DFT results

Q: What does r2SCAN molecular dynamics give for the recoil ejection of N from the surface of bare cubic TaN(100) (kick 50° from the outward normal at a random open azimuth to the N atom, which has 5 N-Ta bonds to the surface and is outermost, 0.77 nm² cell at 0 K, one trajectory after a recoil of 11.22 eV)?
A: The maximum force opposing ejection of the N atom is 3.70 eV/Å, the upward displacement of the N atom at maximum force is 1.64 Å, the polar emission angle as the N comes clear of the surface is 69 °, the lateral translational energy of N upon detachment from the surface is 2.42 eV, the slab kinetic energy as the N atom clears the surface is 0.50 eV and the maximum slab-atom displacement d<sub>max</sub> as the N clears the surface is 0.28 Å.